| Formula | Space group | System | Theory | Remark | Result |
|---|---|---|---|---|---|
| Sn2SSe | Pmn21 | (100) surface, 4.1 Å film | hybrid DFT (HSE06) | - | ionisation energy 5.31 eV |
| CuAu-ordered Ga0.5Al0.5As | - | neutral vacant As site (Vac(As)), simulation box of 32 atoms | DFT (LDA) | doubtful | total magnetization of the cell 0.000 μB; largest atomic spin magnetic moment 0.000 μB |
| WMoS3Se | No. 8 | isolated sheet, number of layers: 2 | r²SCAN+D3(BJ) | doubtful | conduction band minimum below the vacuum level 4.65 eV |
| SrHF | No. 216 | - | PBE+D3(BJ) | - | atomic volume 16.5 Å3/atom |